an O vacancy near the interface of amorphous Al2O3 on amorphous SiO2, 2.6 Å into the amorphous Al2O3 from interface 1, total charge 0, reaction: the O vacancy + H2 → 2 H on its cations | r²SCAN+rVV10 (remark: one path at one site in one model; not checked against measurements) | initial-state energy relative to the isolated neutral site and gas-phase H2: 0.92 eV | transition-state energy, E_TS, with the bare neutral site and H2 in the gas phase as the energy zero: 1.12 eV | energy of the final state with respect to the neutral site plus free H2: -1.22 eV
monoclinic O2Zr in P21/c, interstitial Hf atom (Hf_i), at the lowest point of the migration energy curve | PBEsol (remark: a rival form or path lies close; not checked against measurements) | lowest principal value of the elastic dipole tensor for q = +2, E_F = E_VBM (positive = expansive): 6.6 eV | middle eigenvalue of the elastic dipole tensor, charge state +2, E_F at the valence band maximum (positive for lattice expansion): 20.2 eV | maximum principal elastic dipole, charge +2, E_F − E_VBM = 0 (positive for expansion): 22.7 eV
a Si dangling bond (backed by two Si and one O) near the interface of HfSiO4 on Si(001), 0.7 Å into the Si from interface 1, the upper (001) face of Si against HfSiO4, total charge 0, reaction: among the atoms of Si• + HCl, a step that breaks O-Hf and O-H and forms Si-H and Si-Cl | LC-ωPBE + transition-state theory with a kT/h prefactor (remark: one path at one site in one model; a more direct path may be much lower; not checked against measurements) | base-10 logarithm of the reverse rate constant (s⁻¹) including zero-point energy at 125 °C: -5.3 | base-10 logarithm of the reverse rate constant (s⁻¹) including zero-point energy at 400 °C: 2.4
an Al vacancy near the interface of SiO2 on the polar faces of Al0.25Ga0.75N, 5.9 Å into the Al0.25Ga0.75N from interface 1, the metal face, (0001), of Al0.25Ga0.75N against SiO2, at a site bonded to 4 N | r2SCAN (remark: one site in one model; not converged with the cell's size; an unsure charge correction; the same calculation in HSE06 missed its lab check) | -1/-2 trap level above the Al0.25Ga0.75N valence band edge: 1.15 eV | -2/-3 trap level above the Al0.25Ga0.75N valence band edge: 1.66 eV
Ru(10-10) with 1.1 F/nm² on the terrace, etch step *RuO2F + *F → RuO2F2(g) (the Ru is an adatom, and takes F from the terrace), 0.92 nm² surface cell | r²SCAN+rVV10 (remark: not checked against measurements; a higher saddle may lie on the way; r2SCAN+rVV10's magnetism here may be an artefact; the initial surface has a lower form) | barrier height: 1.20 eV | overall activation barrier including product desorption (maximum energy increase from any state to a subsequent one): 7.01 eV
amorphous mixed oxide of indium, gallium and zinc in the atomic proportions 1:2:1, O atom (neighbours Ga at 1.83 Å (which has 4 O), Zn at 1.97 Å (5 O), In at 2.05 Å (5 O); 3.6 Å from the defect) at an O vacancy (charge 0; the missing O was bonded to 2 Ga and 2 Zn; nearest metals Ga at 1.3 Å, Zn at 1.8 Å, Zn at 2.0 Å, Ga at 2.4 Å and Ga at 3.2 Å) | r2SCAN (remark: such values missed their lab check; a learned potential made the glass; includes a lasting rearrangement of the glass) | ¹⁷O quadrupole coupling constant (C_Q): 4.15 MHz | asymmetry parameter of the nuclear quadrupole interaction: 0.45
the aqueous conversion of [WO3(C6H5O)(OH)]²⁻ (distorted trigonal bipyramidal, singlet, ligand bound by 1 phenolic O) to [WO2(C6H5O)(OH)3]²⁻ (octahedral, singlet, ligand bound by 1 phenolic O), balanced by liquid water; ligand, in any protonation state: phenolate | LC-ωPBE-D3(BJ)/SMD//B3LYP-D4 with no outer waters (remark: not checked against measurements) | standard Gibbs energy difference (products − reactants) at 25 °C: 17.1 kJ mol⁻¹
bare Ag(111) substrate, ordered monolayer of the amine C8H19N (R-NH2 → RNH2*, R = octyl), 2-molecule cell, 5.56 molecules/nm² | optB88-vdW on rev-vdW-DF2 geometries (remark: not checked against measurements; noisy by about 0.05 eV) | surface work function prior to functionalisation: 4.79 eV
B4 OZn, B on the O site (BO), defect charge +3, off-center B resembling an interstitial next to a vacancy, scattering by free carriers excluded, mean over crystal directions | PBEsol (partly with r²SCAN force constants) + T-matrix and Boltzmann transport (remark: the same calculation in r2SCAN missed its lab check on dopants that give free carriers; the defect's scattering is probably a little low; from a small supercell, whose images affect the defect strongly; the force constants are rough) | concentration of defects at which the phonon thermal conductivity at room temperature falls by 10%: 3.6e+18 per cm³ | concentration of defects at which the phonon thermal conductivity at room temperature falls by 50%: 5.5e+19 per cm³
elementary step Hf(NH)Cl2* → Hf(NH)Cl* + Cl* at the Hf/N-terminated (100) surface of HfN | r²SCAN+rVV10//rev-vdW-DF2 (remark: this method puts whole depositions too far uphill) | reaction energy relative to isolated adsorbed species, without coadsorbate interactions: -0.02 eV
a bilayer of boron phosphide on WSSe (Se-W-S from the bottom) in AbA Ca stacking, sites lettered from the bottom, anions in capitals, strained to a common lattice | rev-vdW-DF2 with spin-orbit coupling (remark: not checked against measurements) | valence band edge E_v(K) relative to the vacuum above the top surface: -5.329 eV | fraction of the VBM probability density in layer 1 from the bottom: 20 % | fraction of the VBM probability density in layer 2 from the bottom: 80 % | E_CBM at K w.r.t. the vacuum above the top surface: -4.378 eV | layer 1 character of the conduction-band minimum (bottom layer = 1): 6 % | layer 2 character of the conduction-band minimum (bottom layer = 1): 94 %
a-In-Ga-O (cation ratio In:Ga = 2:1), O atom (bonded to 3 In and 1 Ga; 3.56 Å from the defect) at two interstitial H from a split H2 (charge 0; as one H on metal and a hydroxyl; the metals nearest to either H are In at 1.8 Å, Ga at 2.6 Å, In at 2.7 Å, In at 2.7 Å and In at 2.8 Å) | r2SCAN (remark: such values missed their lab check; a learned potential made the glass; the sign means little, as η is near 1) | ¹⁷O quadrupole coupling constant (C_Q): 1.49 MHz | asymmetry parameter of the nuclear quadrupole interaction: 0.98
one N atom on free-standing graphene with a divacancy rebuilt as three pentagons and three heptagons, at the transition state for passing through | r²SCAN+rVV10 (remark: bonds of the sheet break open) | maximum guest harmonic frequency in the rigid-sheet approximation: 1450 cm^-1 | harmonic frequency of the adsorbate's 2nd highest mode (frozen substrate): 923 cm^-1 | harmonic frequency of the adsorbate's 3rd highest mode (substrate held fixed): 260 cm^-1
Si2N2O in Cmc21, Co on Si's site, net spin 5 μB at charge 0 and 4 μB at charge -1 | HISS (remark: such values missed their lab check) | emission FWHM at 0 K for electron capture in charge state 0: 0.65 eV
Al3Sc in Pm-3m, randomly distributed substitutional Ag on Al sites, c = 12.0/100 per lattice site, or 16% relative to Al sites only | PBEsol | typical Ag–Ag nearest-neighbor distance: 2.94 angstrom | typical distance d(Ag–Sc) to the closest Sc atom: 2.91 angstrom | typical distance d(Ag–Al) to the closest Al atom: 2.83 angstrom | typical Sc–Sc nearest-neighbor distance: 3.99 angstrom | typical distance d(Sc–Al) to the closest Al atom: 2.84 angstrom | typical Al–Al nearest-neighbor distance: 2.86 angstrom
S/TiN(100) with 5.6 S atoms nm⁻² adsorbed on the originally clean surface, 0.71 nm² surface cell | r²SCAN+rVV10 (remark: a rebuilt layer, which a real surface needn't reach) | mean Bader charge per added sulfur atom bonded to 2 Ti: -0.77 e | average S–Ti bond length of added S bonded to 2 Ti: 2.366 angstrom